First-principles data

At the DFT (r2SCAN) level, CrNiAs2 [Pnnm] shows a DOS at E_F of 0.47 per eV per atom.

At the DFT (r2SCAN) level, La3IrPd [P-1] shows a DOS at E_F of 0.90 per eV per atom.

According to DFT (r2SCAN), HfCr2Pt9 [P4/mmm] has a DOS at E_F of 0.97 per eV per atom.

According to DFT (r2SCAN), Ti5ZnGa3 [P6_3/mcm] has a DOS at E_F of 0.66 per eV per atom.